Relaxed structures from a DFT study of the reaction O-Y(C5H5)2* + H2O → O-Y(C5H5)(OH)* + CpH (co-reactant's ligand exchange; following O-H* + YCp3 → O-Y(C5H5)2* + CpH; the grafted Y is bonded to one O and one OH of the surface) on α-cristobalite SiO2(101) with 4.9 single silanols per nm²

They can include metastable forms, forms that only their symmetry keeps from distorting, and reference structures, such as a clean host or a free molecule. Many lattices were held, and may come from another functional. Learned potentials proposed many of the starting structures, and made any amorphous part.

A slab (10 C, 25 H, 64 O, 32 Si and 1 Y atoms), relaxed in r2SCAN+rVV10 with the first 40 atoms held:
132
Lattice="12.8567 0 0 -2.0524 12.6918 0 0 0 25" pbc="T T F"
H 7.08 2.814 6
H 3.353 5.987 6
H -0.375 9.16 6
H 8.755 12.333 6
H 1.73 0.184 6.474
H 10.859 3.357 6.474
H 7.132 6.53 6.474
H 3.405 9.703 6.474
O 5.86 1.102 7.332
O 2.133 4.275 7.332
O 11.262 7.448 7.332
O 7.535 10.621 7.332
Si 6.589 2.542 7.355
Si 2.862 5.715 7.355
Si -0.866 8.888 7.355
Si 8.264 12.061 7.355
Si 2.254 0.295 7.843
O 9.267 0.518 7.774
Si 11.383 3.467 7.843
O 5.539 3.691 7.774
Si 7.656 6.64 7.843
O 1.812 6.864 7.774
Si 3.929 9.813 7.843
O 10.941 10.037 7.774
O 0 2.816 7.898
O 9.129 5.989 7.898
O 5.402 9.162 7.898
O 1.675 12.335 7.898
Si 5.232 0.017 8.345
O 2.383 1.84 8.29
Si 1.505 3.19 8.345
O 11.512 5.013 8.29
Si 10.634 6.363 8.345
O 7.785 8.186 8.29
Si 6.907 9.536 8.345
O 4.058 11.358 8.29
O 7.806 2.577 8.414
O 4.078 5.75 8.414
O 0.351 8.923 8.414
O 9.481 12.096 8.414
Si 9.104 1.721 8.854
O 10.406 2.675 8.865
Si 5.374 4.889 8.867
O 6.679 5.844 8.864
Si 1.651 8.066 8.852
O 2.954 9.022 8.867
Si 10.787 11.239 8.857
O -0.774 12.199 8.863
O 5.224 0.663 9.819
O 1.527 3.882 9.795
O 10.626 6.994 9.832
O 6.954 10.17 9.82
O 8.896 1.155 10.355
O 5.162 4.341 10.377
O 1.446 7.517 10.359
O 10.664 10.658 10.367
O -0.034 2.281 11.144
Si 0.805 3.672 11.214
O 5.418 8.549 11.226
Si 6.221 9.958 11.232
Si 4.52 0.506 11.257
O 9.076 5.418 11.274
Si 9.92 6.804 11.267
O 1.648 11.79 11.298
O 3.537 1.74 11.542
O -0.201 4.906 11.505
O 5.211 11.198 11.464
O 8.954 8.067 11.569
Si 9.323 1.403 11.9
Si 5.551 4.552 11.942
Si 1.865 7.762 11.904
Si 11.028 10.977 11.917
O 10.806 0.847 12.185
O 7.031 3.971 12.227
O 3.337 7.188 12.201
O -1.744 12.565 12.172
Si 12.355 1.263 12.321
O 9.394 2.974 12.258
O 5.674 6.13 12.301
O 1.962 9.34 12.256
O 5.706 0.475 12.363
O 1.933 3.677 12.359
Si 8.58 4.361 12.413
O 11.067 6.81 12.412
Si 4.895 7.535 12.391
O 7.343 10 12.397
O -0.372 10.435 12.383
Si 1.202 10.743 12.446
Si -0.448 5.953 12.717
Si 8.694 9.168 12.733
Si 4.963 12.268 12.653
O 8.28 0.568 12.827
Si 3.21 2.753 12.793
O 0.792 6.992 12.838
O 9.93 10.211 12.829
O 4.49 3.775 12.886
O -0.194 1.99 13.748
O 5.159 8.278 13.826
O 8.855 5.031 13.874
O 1.693 11.382 13.908
H 0.75 1.96 14.011
H 2.673 11.317 14.008
O 4.569 11.407 13.994
O 2.792 1.925 14.083
O -0.755 5.149 14.099
O 8.36 8.425 14.143
H 4.927 10.509 14.068
H -0.435 4.238 14.162
H 9.766 4.972 14.194
H 6.065 8.214 14.166
H 8.762 7.565 14.312
H 10.873 12.223 14.613
H 6.26 1.279 14.858
H -0.495 10.16 15.458
C -1.419 12.183 15.531
Y 3.15 0.407 15.613
C 5.68 1.2 15.767
H 4.801 3.233 15.922
C -0.65 11.091 15.988
C 4.928 2.243 16.341
C 0.672 0.501 16.523
H 0.15 1.449 16.482
H 4.016 11.806 16.467
C 5.573 0.064 16.614
C -0.134 11.42 17.261
C 4.342 1.759 17.533
C 1.462 0.026 17.594
C 4.755 0.416 17.708
H 0.49 10.786 17.877
H 3.71 2.324 18.206
H 1.673 0.556 18.513
H 2.437 12.465 18.536

A slab (10 C, 25 H, 64 O, 32 Si and 1 Y atoms), relaxed in r2SCAN+rVV10 with the first 40 atoms held:
132
Lattice="12.8567 0 0 -2.0524 12.6918 0 0 0 25" pbc="T T F"
H 7.08 2.814 6
H 3.353 5.987 6
H -0.375 9.16 6
H 8.755 12.333 6
H 1.73 0.184 6.474
H 10.859 3.357 6.474
H 7.132 6.53 6.474
H 3.405 9.703 6.474
O 5.86 1.102 7.332
O 2.133 4.275 7.332
O 11.262 7.448 7.332
O 7.535 10.621 7.332
Si 6.589 2.542 7.355
Si 2.862 5.715 7.355
Si -0.866 8.888 7.355
Si 8.264 12.061 7.355
Si 2.254 0.295 7.843
O 9.267 0.518 7.774
Si 11.383 3.467 7.843
O 5.539 3.691 7.774
Si 7.656 6.64 7.843
O 1.812 6.864 7.774
Si 3.929 9.813 7.843
O 10.941 10.037 7.774
O 0 2.816 7.898
O 9.129 5.989 7.898
O 5.402 9.162 7.898
O 1.675 12.335 7.898
Si 5.232 0.017 8.345
O 2.383 1.84 8.29
Si 1.505 3.19 8.345
O 11.512 5.013 8.29
Si 10.634 6.363 8.345
O 7.785 8.186 8.29
Si 6.907 9.536 8.345
O 4.058 11.358 8.29
O 7.806 2.577 8.414
O 4.078 5.75 8.414
O 0.351 8.923 8.414
O 9.481 12.096 8.414
Si 9.104 1.718 8.857
O 10.407 2.673 8.867
Si 5.375 4.891 8.859
O 6.681 5.844 8.868
Si 1.648 8.07 8.856
O 2.961 9.013 8.865
Si 10.783 11.238 8.854
O -0.776 12.199 8.862
O 5.281 0.636 9.831
O 1.515 3.859 9.807
O 10.635 6.995 9.829
O 6.973 10.156 9.829
O 8.902 1.156 10.365
O 5.161 4.341 10.369
O 1.413 7.548 10.367
O 10.606 10.667 10.352
O 0.014 2.218 11.206
Si 0.817 3.625 11.235
O 5.474 8.493 11.215
O 1.72 11.678 11.237
Si 4.575 0.383 11.256
O 9.158 5.349 11.255
Si 9.953 6.768 11.27
Si 6.289 9.897 11.256
O 3.582 1.628 11.529
O 5.254 11.112 11.531
O -0.182 4.845 11.566
O 8.945 7.986 11.602
Si 9.357 1.363 11.908
Si 5.591 4.521 11.923
Si 1.865 7.772 11.907
Si 11.061 10.915 11.89
O 3.339 7.128 12.105
O 10.836 0.787 12.167
O 7.075 3.948 12.173
O -0.339 10.309 12.192
O -1.688 12.495 12.223
O 9.427 2.925 12.308
O 1.991 3.632 12.346
Si 4.886 7.492 12.342
O 5.742 0.38 12.397
Si 12.388 1.175 12.361
Si 8.624 4.324 12.401
O 5.664 6.081 12.352
O 11.107 6.787 12.403
O 1.997 9.315 12.355
O 7.397 9.917 12.427
Si 1.202 10.741 12.486
Si 3.271 2.709 12.691
Si -0.421 5.934 12.746
Si 5.015 12.205 12.69
O 8.319 0.522 12.844
Si 8.762 9.1 12.778
O 9.973 10.167 12.82
O 4.553 3.692 12.857
O 0.833 6.952 12.852
O 5.153 8.315 13.735
O -0.207 1.876 13.812
O 1.491 11.52 13.849
O 8.836 5.03 13.855
O 2.814 1.893 14.026
H 5.041 10.381 13.993
H 3.106 0.965 14.079
H 0.72 1.843 14.104
O -0.753 5.17 14.144
O 4.736 11.307 14.069
H 9.745 5.045 14.19
H 8.532 7.433 14.242
O 8.641 8.391 14.225
H -0.43 4.266 14.251
H 4.998 7.858 14.568
H 2.826 8.266 14.622
H 5.327 1.943 14.775
H 0.483 9.104 15.548
C 2.676 8.764 15.566
Y 2.835 11.42 15.582
C 5.367 1.354 15.68
H 7.518 0.791 15.791
C 1.432 9.203 16.058
C 6.527 0.764 16.227
H 3.276 1.455 16.455
H 4.734 8.888 16.476
C 3.671 9.097 16.527
C 4.29 1.098 16.568
C 1.649 9.814 17.315
C 6.176 0.139 17.443
C 3.029 9.729 17.613
C 4.793 0.349 17.656
H 0.887 10.244 17.953
H 4.798 12.298 18.101
H 4.223 0.01 18.51
H 3.509 10.095 18.509

A slab (10 C, 25 H, 64 O, 32 Si and 1 Y atoms), relaxed in r2SCAN+rVV10 with the first 40 atoms held:
132
Lattice="12.8567 0 0 -2.0524 12.6918 0 0 0 25" pbc="T T F"
H 7.08 2.814 6
H 3.353 5.987 6
H -0.375 9.16 6
H 8.755 12.333 6
H 1.73 0.184 6.474
H 10.859 3.357 6.474
H 7.132 6.53 6.474
H 3.405 9.703 6.474
O 5.86 1.102 7.332
O 2.133 4.275 7.332
O 11.262 7.448 7.332
O 7.535 10.621 7.332
Si 6.589 2.542 7.355
Si 2.862 5.715 7.355
Si -0.866 8.888 7.355
Si 8.264 12.061 7.355
Si 2.254 0.294 7.843
O 9.266 0.518 7.774
Si 11.383 3.467 7.843
O 5.539 3.691 7.774
Si 7.656 6.64 7.843
O 1.812 6.864 7.774
Si 3.929 9.813 7.843
O 10.942 10.037 7.774
O 0 2.816 7.898
O 9.129 5.989 7.898
O 5.402 9.162 7.898
O 1.675 12.335 7.898
Si 5.232 0.017 8.345
O 2.383 1.84 8.29
Si 1.505 3.19 8.345
O 11.512 5.013 8.29
Si 10.634 6.363 8.345
O 7.785 8.186 8.29
Si 6.907 9.536 8.345
O 4.058 11.358 8.29
O 7.806 2.577 8.414
O 4.078 5.75 8.414
O 0.351 8.923 8.414
O 9.48 12.096 8.414
Si 9.104 1.717 8.858
O 10.406 2.674 8.868
Si 5.377 4.892 8.86
O 6.682 5.846 8.867
Si 1.653 8.072 8.858
O 2.96 9.019 8.863
Si 10.78 11.237 8.854
O -0.778 12.197 8.864
O 5.277 0.645 9.827
O 1.494 3.845 9.817
O 10.633 6.994 9.831
O 6.96 10.196 9.809
O 10.588 10.647 10.346
O 8.903 1.142 10.36
O 5.174 4.341 10.371
O 1.467 7.557 10.38
Si 4.545 0.426 11.244
O 5.47 8.507 11.165
Si 6.24 9.934 11.215
O 1.646 11.747 11.223
O -0.025 2.256 11.266
Si 0.8 3.651 11.257
O 9.153 5.363 11.277
Si 9.943 6.781 11.269
O 3.583 1.698 11.501
O 5.192 11.131 11.501
O -0.17 4.901 11.581
O 8.929 8.005 11.578
Si 9.336 1.35 11.91
Si 5.597 4.55 11.924
Si 1.89 7.838 11.923
Si 11.035 10.907 11.885
O 10.812 0.777 12.198
O 7.073 3.97 12.206
O 3.365 7.238 12.215
O -0.366 10.31 12.203
O -1.721 12.49 12.187
O 9.41 2.916 12.291
O 5.687 6.119 12.307
O 1.995 9.394 12.324
O 5.701 0.4 12.396
Si 12.364 1.169 12.389
O 1.977 3.662 12.367
Si 8.629 4.323 12.418
O 11.092 6.832 12.407
Si 4.934 7.54 12.36
O 7.363 9.983 12.378
Si 1.164 10.795 12.475
Si 3.273 2.749 12.692
Si -0.415 6.005 12.746
Si 8.699 9.131 12.724
Si 4.966 12.211 12.68
O 8.283 0.514 12.833
O 0.832 7.027 12.849
O 9.952 10.142 12.825
O 4.543 3.746 12.861
O 5.269 8.322 13.765
O 1.444 11.577 13.837
O -0.213 1.793 13.865
O 8.891 4.997 13.878
H 3.129 0.971 14.048
O 2.844 1.904 14.016
H 4.965 10.364 13.964
O 4.679 11.298 14.046
H 0.722 1.792 14.127
H 6.191 8.247 14.069
O 8.32 8.408 14.139
H 9.804 4.957 14.199
O -0.765 5.279 14.161
H 8.745 7.568 14.347
H -0.238 4.524 14.44
H 2.927 8.212 14.591
H 5.345 1.9 14.855
H 0.468 9.033 15.283
C 2.658 8.719 15.503
Y 2.773 11.374 15.582
C 5.35 1.296 15.752
H 7.485 0.684 15.912
C 1.366 9.136 15.878
C 6.482 0.671 16.32
H 3.239 1.421 16.464
C 4.244 1.044 16.603
H 4.611 8.822 16.581
C 3.551 9.045 16.557
C 1.454 9.729 17.161
C 6.083 0.028 17.512
C 2.803 9.654 17.586
C 4.698 0.261 17.688
H 0.631 10.142 17.73
H 4.674 12.159 18.177
H 3.189 10.008 18.532
H 2.044 12.608 18.518

A slab (10 C, 25 H, 64 O, 32 Si and 1 Y atoms), relaxed in r2SCAN+rVV10 with the first 40 atoms held:
132
Lattice="12.8567 0 0 -2.0524 12.6918 0 0 0 25" pbc="T T F"
H 7.08 2.814 6
H 3.353 5.987 6
H -0.375 9.16 6
H 8.755 12.333 6
H 1.73 0.184 6.474
H 10.859 3.357 6.474
H 7.132 6.53 6.474
H 3.405 9.703 6.474
O 5.86 1.102 7.332
O 2.133 4.275 7.332
O 11.262 7.448 7.332
O 7.535 10.621 7.332
Si 6.589 2.542 7.355
Si 2.862 5.715 7.355
Si -0.866 8.888 7.355
Si 8.264 12.061 7.355
Si 2.254 0.295 7.843
O 9.267 0.518 7.774
Si 11.383 3.467 7.843
O 5.539 3.691 7.774
Si 7.656 6.64 7.843
O 1.812 6.864 7.774
Si 3.929 9.813 7.843
O 10.941 10.037 7.774
O 0 2.816 7.898
O 9.129 5.989 7.898
O 5.402 9.162 7.898
O 1.675 12.335 7.898
Si 5.232 0.017 8.345
O 2.383 1.84 8.29
Si 1.505 3.19 8.345
O 11.512 5.013 8.29
Si 10.634 6.363 8.345
O 7.785 8.186 8.29
Si 6.907 9.536 8.345
O 4.058 11.358 8.29
O 7.806 2.577 8.414
O 4.078 5.75 8.414
O 0.351 8.923 8.414
O 9.481 12.096 8.414
Si 9.104 1.718 8.857
O 10.407 2.674 8.867
Si 5.377 4.892 8.859
O 6.682 5.845 8.867
Si 1.652 8.071 8.86
O 2.96 9.018 8.864
Si 10.781 11.237 8.856
O -0.776 12.197 8.863
O 5.271 0.639 9.829
O 1.5 3.851 9.813
O 10.637 6.994 9.83
O 6.96 10.191 9.811
O 8.901 1.149 10.361
O 5.171 4.339 10.369
O 1.461 7.557 10.382
O 10.591 10.661 10.354
O -0.011 2.237 11.239
Si 0.801 3.641 11.246
O 5.462 8.504 11.164
Si 6.239 9.927 11.216
O 1.655 11.732 11.238
Si 4.546 0.416 11.25
O 9.151 5.359 11.266
Si 9.944 6.776 11.266
O 3.579 1.684 11.509
O 5.196 11.129 11.499
O -0.185 4.878 11.569
O 8.931 7.998 11.575
Si 9.335 1.358 11.91
Si 5.593 4.547 11.922
Si 1.878 7.823 11.93
Si 11.032 10.909 11.898
O 10.813 0.788 12.192
O 7.069 3.969 12.203
O 3.358 7.227 12.213
O -0.37 10.314 12.217
O -1.728 12.489 12.222
O 9.407 2.922 12.3
O 5.681 6.116 12.307
O 1.98 9.375 12.344
O 5.707 0.398 12.396
Si 12.365 1.178 12.382
O 1.975 3.658 12.358
Si 8.624 4.329 12.414
O 11.091 6.819 12.407
Si 4.925 7.535 12.358
O 7.36 9.972 12.379
Si 1.165 10.785 12.493
Si 3.267 2.744 12.691
Si -0.423 5.976 12.742
Si 8.696 9.12 12.725
Si 4.974 12.21 12.678
O 8.288 0.515 12.833
O 0.825 6.997 12.848
O 9.946 10.135 12.828
O 4.539 3.739 12.857
O -0.214 1.85 13.84
O 5.258 8.319 13.762
O 8.882 5.02 13.867
O 1.455 11.565 13.853
O 2.825 1.909 14.017
H 4.964 10.358 13.957
O 4.696 11.296 14.044
H 3.12 0.981 14.065
H 0.718 1.827 14.116
O -0.767 5.225 14.146
H 6.18 8.244 14.066
O 8.321 8.386 14.135
H 9.795 4.983 14.189
H -0.357 4.368 14.318
H 8.71 7.52 14.31
H 2.914 8.232 14.634
H 5.339 1.935 14.787
H 0.496 9.069 15.437
C 2.693 8.752 15.552
Y 2.811 11.408 15.587
C 5.371 1.342 15.69
H 7.516 0.753 15.802
C 1.423 9.178 15.986
C 6.524 0.736 16.237
H 3.28 1.461 16.458
H 4.697 8.869 16.529
C 4.29 1.094 16.574
C 3.638 9.093 16.555
C 1.576 9.792 17.253
C 6.163 0.11 17.448
C 2.944 9.719 17.611
C 4.782 0.334 17.66
H 0.783 10.214 17.856
H 4.776 12.256 18.105
H 3.378 10.088 18.529
H 2.154 12.689 18.511

A slab (10 C, 27 H, 65 O, 32 Si and 1 Y atoms), relaxed in r2SCAN+rVV10 with the first 40 atoms held:
135
Lattice="12.8567 0 0 -2.0524 12.6918 0 0 0 25" pbc="T T F"
H 7.08 2.814 6
H 3.353 5.987 6
H -0.375 9.16 6
H 8.755 12.333 6
H 1.73 0.184 6.474
H 10.859 3.357 6.474
H 7.132 6.53 6.474
H 3.405 9.703 6.474
O 5.86 1.102 7.332
O 2.133 4.275 7.332
O 11.262 7.448 7.332
O 7.535 10.621 7.332
Si 6.589 2.542 7.355
Si 2.862 5.715 7.355
Si -0.866 8.888 7.355
Si 8.264 12.061 7.355
Si 2.254 0.294 7.843
O 9.266 0.518 7.774
Si 11.383 3.467 7.843
O 5.539 3.691 7.774
Si 7.656 6.64 7.843
O 1.812 6.864 7.774
Si 3.929 9.813 7.843
O 10.942 10.037 7.774
O 0 2.816 7.898
O 9.129 5.989 7.898
O 5.402 9.162 7.898
O 1.675 12.335 7.898
Si 5.232 0.017 8.345
O 2.383 1.84 8.29
Si 1.505 3.19 8.345
O 11.512 5.013 8.29
Si 10.634 6.363 8.345
O 7.785 8.186 8.29
Si 6.907 9.536 8.345
O 4.058 11.358 8.29
O 7.806 2.577 8.414
O 4.078 5.75 8.414
O 0.351 8.923 8.414
O 9.48 12.096 8.414
Si 9.109 1.721 8.844
Si 10.777 11.24 8.846
O 10.408 2.679 8.866
Si 5.377 4.889 8.856
O 6.678 5.849 8.868
Si 1.649 8.068 8.857
O 2.96 9.015 8.867
O -0.772 12.189 8.867
O 5.298 0.621 9.838
O 1.551 3.854 9.811
O 10.641 7.001 9.831
O 6.904 10.147 9.846
O 8.947 1.119 10.334
O 5.184 4.291 10.347
O 10.524 10.673 10.333
O 1.434 7.528 10.364
O 0.13 2.137 11.181
Si 0.889 3.567 11.247
Si 4.633 0.345 11.281
O 9.157 5.383 11.268
Si 9.99 6.77 11.288
Si 6.291 9.919 11.32
O 1.841 11.607 11.272
O 5.516 8.497 11.36
O 3.594 1.552 11.566
O -0.16 4.74 11.597
O 9.016 8.001 11.663
O 5.278 11.128 11.687
Si 9.468 1.381 11.842
Si -1.744 10.867 11.828
Si 5.668 4.459 11.886
Si 1.914 7.698 11.902
O -0.291 10.197 11.924
O 10.927 0.749 12.11
O 7.148 3.859 12.11
O 3.39 7.064 12.079
O 9.584 2.953 12.169
O -1.593 12.427 12.223
Si 12.482 1.109 12.334
O 5.763 6.026 12.273
O 5.787 0.403 12.427
O 2.056 3.571 12.367
Si 8.684 4.283 12.368
O 11.166 6.74 12.399
Si 4.927 7.396 12.395
O 2.021 9.229 12.399
O 7.471 9.962 12.425
Si 1.195 10.644 12.43
Si 3.352 2.662 12.718
O 8.415 0.634 12.818
O 4.632 3.649 12.834
Si -0.381 5.856 12.752
O 0.898 6.84 12.829
Si 8.814 9.142 12.796
O 10.092 10.129 12.846
Si 5.104 12.319 12.769
O -0.138 1.808 13.791
O 1.227 11.372 13.841
O 8.868 4.867 13.869
O 5.032 7.965 13.929
H -0.547 8.719 13.962
H 3.21 0.942 14.141
H 0.785 1.792 14.096
O 2.97 1.885 14.099
H 9.777 4.955 14.189
O -0.715 5.118 14.163
H -0.428 4.2 14.253
H 5.918 8.013 14.312
O 8.513 8.523 14.268
O 4.989 11.697 14.288
H 9.248 8.142 14.76
H 5.746 11.895 14.849
H 3.723 8.928 14.896
C -0.39 8.785 15.03
H 4.003 10.439 14.993
H 1.275 7.352 15.387
O 3.424 9.733 15.357
H 10.933 10.283 15.646
H 5.003 0.831 15.671
C 0.576 8.078 15.78
C -1.117 9.612 15.92
Y 1.334 10.631 15.89
H 2.435 1.074 16.436
C 4.522 0.288 16.474
C 3.166 0.406 16.87
C 0.441 8.459 17.137
C -0.611 9.397 17.225
H 4.121 11.724 17.288
C 3.087 12.04 17.327
H 1.026 8.08 17.966
C 0.903 12.234 17.969
H -0.969 9.866 18.131
C 2.12 11.572 18.247
H -0.025 12.118 18.511
H 2.288 10.848 19.035

A slab (10 C, 27 H, 65 O, 32 Si and 1 Y atoms), relaxed in r2SCAN+rVV10 with the first 40 atoms held:
135
Lattice="12.8567 0 0 -2.0524 12.6918 0 0 0 25" pbc="T T F"
H 7.08 2.814 6
H 3.353 5.987 6
H -0.375 9.16 6
H 8.755 12.333 6
H 1.73 0.184 6.474
H 10.859 3.357 6.474
H 7.132 6.53 6.474
H 3.405 9.703 6.474
O 5.86 1.102 7.332
O 2.133 4.275 7.332
O 11.262 7.448 7.332
O 7.535 10.621 7.332
Si 6.589 2.542 7.355
Si 2.862 5.715 7.355
Si -0.866 8.888 7.355
Si 8.264 12.061 7.355
Si 2.254 0.294 7.843
O 9.266 0.518 7.774
Si 11.383 3.467 7.843
O 5.539 3.691 7.774
Si 7.656 6.64 7.843
O 1.812 6.864 7.774
Si 3.929 9.813 7.843
O 10.942 10.037 7.774
O 0 2.816 7.898
O 9.129 5.989 7.898
O 5.402 9.162 7.898
O 1.675 12.335 7.898
Si 5.232 0.017 8.345
O 2.383 1.84 8.29
Si 1.505 3.19 8.345
O 11.512 5.013 8.29
Si 10.634 6.363 8.345
O 7.785 8.186 8.29
Si 6.907 9.536 8.345
O 4.058 11.358 8.29
O 7.806 2.577 8.414
O 4.078 5.75 8.414
O 0.351 8.923 8.414
O 9.48 12.096 8.414
Si 9.108 1.721 8.847
Si 10.774 11.239 8.849
O 10.408 2.679 8.863
Si 5.377 4.888 8.852
O 6.678 5.847 8.867
Si 1.653 8.069 8.86
O 2.958 9.018 8.864
O -0.773 12.187 8.867
O 5.305 0.63 9.831
O 1.543 3.839 9.819
O 10.666 7.009 9.823
O 6.882 10.166 9.835
O 8.934 1.136 10.338
O 5.179 4.272 10.334
O 10.507 10.681 10.341
O 1.474 7.537 10.379
O 0.091 2.14 11.197
Si 0.866 3.562 11.249
O 9.142 5.384 11.212
O 1.793 11.647 11.242
Si 4.628 0.37 11.267
Si 9.976 6.771 11.255
Si 6.256 9.968 11.31
O 5.476 8.544 11.351
O 3.581 1.586 11.518
O -0.165 4.757 11.585
O 8.99 7.998 11.598
O 5.262 11.178 11.689
Si 9.408 1.397 11.863
Si 5.648 4.482 11.87
Si 1.908 7.735 11.931
Si 11.054 10.866 11.852
O -0.336 10.226 11.96
O 10.87 0.766 12.136
O 7.13 3.896 12.127
O 9.559 2.976 12.179
O 5.739 6.055 12.205
O 3.382 7.131 12.203
Si 8.672 4.313 12.341
O -1.669 12.426 12.263
O 5.743 0.422 12.435
Si 12.421 1.121 12.351
O 2.025 3.557 12.383
O 11.129 6.739 12.394
Si 4.946 7.442 12.416
O 1.972 9.276 12.405
O 7.461 9.994 12.389
Si 1.158 10.691 12.401
Si 3.347 2.67 12.691
Si -0.402 5.873 12.735
O 8.336 0.693 12.825
O 4.605 3.682 12.825
O 0.86 6.877 12.829
Si 8.759 9.113 12.751
Si 5.061 12.321 12.84
O 10.051 10.083 12.858
O -0.184 1.836 13.804
O 8.898 4.971 13.818
O 1.209 11.437 13.817
O 5.208 7.964 13.941
H 3.143 0.87 13.972
H 0.74 1.816 14.097
O 3.028 1.835 14.066
H 9.81 4.943 14.142
O -0.73 5.125 14.148
H -0.447 4.205 14.225
H 6.132 8.125 14.189
O 8.392 8.39 14.166
H -0.581 8.716 14.201
O 4.99 11.757 14.332
H 8.821 7.551 14.366
H 4.445 10.956 14.623
H 4.038 9.041 14.936
C -0.249 8.779 15.229
H 5.19 0.181 15.337
H 1.421 7.304 15.314
O 3.57 9.825 15.257
Y 1.663 10.507 15.707
C 0.808 8.039 15.817
H -1.627 10.305 16.08
C -0.797 9.624 16.221
H 2.849 1.187 16.33
C 4.985 0.392 16.402
H 5.497 1.357 16.543
C 3.546 0.505 16.796
C 0.91 8.426 17.171
H 4.496 11.692 17.293
C 3.479 12.054 17.336
C -0.081 9.404 17.422
H 1.618 8.033 17.89
C 1.267 12.387 17.861
C 2.498 11.667 18.191
H -0.288 9.867 18.379
H 0.333 12.289 18.4
H 2.594 10.946 18.993

A slab (10 C, 27 H, 65 O, 32 Si and 1 Y atoms), relaxed in r2SCAN+rVV10 with the first 40 atoms held:
135
Lattice="12.8567 0 0 -2.0524 12.6918 0 0 0 25" pbc="T T F"
H 7.08 2.814 6
H 3.353 5.987 6
H -0.375 9.16 6
H 8.755 12.333 6
H 1.73 0.184 6.474
H 10.859 3.357 6.474
H 7.132 6.53 6.474
H 3.405 9.703 6.474
O 5.86 1.102 7.332
O 2.133 4.275 7.332
O 11.262 7.448 7.332
O 7.535 10.621 7.332
Si 6.589 2.542 7.355
Si 2.862 5.715 7.355
Si -0.866 8.888 7.355
Si 8.264 12.061 7.355
Si 2.254 0.295 7.843
O 9.267 0.518 7.774
Si 11.383 3.467 7.843
O 5.539 3.691 7.774
Si 7.656 6.64 7.843
O 1.812 6.864 7.774
Si 3.929 9.813 7.843
O 10.941 10.037 7.774
O 0 2.816 7.898
O 9.129 5.989 7.898
O 5.402 9.162 7.898
O 1.675 12.335 7.898
Si 5.232 0.017 8.345
O 2.383 1.84 8.29
Si 1.505 3.19 8.345
O 11.512 5.013 8.29
Si 10.634 6.363 8.345
O 7.785 8.186 8.29
Si 6.907 9.536 8.345
O 4.058 11.358 8.29
O 7.806 2.577 8.414
O 4.078 5.75 8.414
O 0.351 8.923 8.414
O 9.481 12.096 8.414
Si 9.109 1.721 8.844
Si 10.777 11.239 8.844
O 10.407 2.68 8.865
Si 5.377 4.889 8.855
O 6.678 5.848 8.866
Si 1.65 8.068 8.856
O 2.959 9.015 8.866
O -0.773 12.189 8.866
O 5.297 0.625 9.836
O 1.55 3.854 9.81
O 10.641 7.001 9.83
O 6.903 10.145 9.846
O 8.95 1.117 10.334
O 5.185 4.295 10.347
O 10.526 10.671 10.331
O 1.439 7.525 10.362
O 0.132 2.138 11.184
Si 0.891 3.568 11.247
Si 4.636 0.348 11.28
O 9.164 5.382 11.271
Si 9.994 6.771 11.289
Si 6.295 9.919 11.322
O 1.847 11.608 11.271
O 5.521 8.497 11.363
O 3.597 1.554 11.567
O -0.158 4.741 11.596
O 9.019 8.001 11.667
O 5.282 11.128 11.691
Si 9.473 1.378 11.843
Si -1.737 10.866 11.822
Si 5.673 4.462 11.884
Si 1.92 7.696 11.9
O -0.285 10.194 11.915
O 10.932 0.745 12.111
O 7.153 3.858 12.101
O 3.396 7.061 12.079
O 9.588 2.951 12.165
O -1.585 12.426 12.214
Si 12.487 1.106 12.335
O 5.77 6.028 12.278
O 5.792 0.406 12.423
O 2.06 3.574 12.365
Si 8.688 4.281 12.366
O 11.173 6.744 12.398
Si 4.932 7.397 12.398
O 2.028 9.228 12.393
O 7.478 9.962 12.425
Si 1.199 10.641 12.425
Si 3.356 2.667 12.717
O 8.42 0.633 12.82
O 4.636 3.652 12.833
Si -0.378 5.857 12.75
O 0.905 6.838 12.827
Si 8.822 9.145 12.798
O 10.101 10.131 12.845
Si 5.107 12.319 12.772
O -0.129 1.797 13.795
O 1.225 11.366 13.838
O 8.864 4.857 13.87
O 5.028 7.969 13.931
H -0.558 8.72 13.94
H 0.793 1.781 14.099
O 2.974 1.896 14.102
H 3.224 0.958 14.156
H 9.771 4.954 14.192
O -0.715 5.122 14.163
H -0.41 4.212 14.269
H 5.912 8.022 14.319
O 8.532 8.531 14.274
O 4.983 11.698 14.29
H 9.279 8.187 14.775
H 3.706 8.933 14.906
H 5.73 11.901 14.861
C -0.404 8.773 15.008
H 3.983 10.444 14.997
H 1.277 7.354 15.349
O 3.409 9.737 15.368
H 10.906 10.251 15.641
H 4.998 0.818 15.715
C 0.57 8.068 15.749
C -1.14 9.583 15.908
Y 1.305 10.62 15.886
H 2.404 1.073 16.385
C 4.484 0.275 16.498
C 3.116 0.4 16.844
C 0.43 8.432 17.111
C -0.632 9.356 17.21
H 4.047 11.706 17.375
C 3.013 12.025 17.375
H 1.017 8.048 17.936
C 0.807 12.23 17.933
H -0.994 9.811 18.122
C 2.011 11.564 18.261
H -0.141 12.119 18.441
H 2.144 10.84 19.054
